Simulation summary

AuHf<sub>4</sub>GeC<sub>2</sub> in No. 187 by DFT-r2SCAN -> average volume per atom 16 Å³/atom